We ran RPBE + transition-state theory with r²SCAN vibrations on the Al-Ta compound Al3Ta (space group No. 139) (0.2 at% Ta above stoichiometry, D0_22 (tI8) polymorph) (remark: the same calculation in r2SCAN missed its lab check on diffusion in compounds; a lower path may exist) and found that its local Arrhenius slope −kB ∂ln D/∂(1/T) at 300 °C for net-transport, non-tracer D of Ta along c is 2.49 eV, its lg D of Ta parallel to c at 100 °C, mass-transport diffusivity rather than tracer diffusivity, D in cm² s⁻¹ is -37.5, its lg D of Ta parallel to c at 300 °C, mass-transport diffusivity rather than tracer diffusivity, D in cm² s⁻¹ is -25.8 and its lg D of Ta parallel to c at 400 °C, mass-transport diffusivity rather than tracer diffusivity, D in cm² s⁻¹ is -22.5.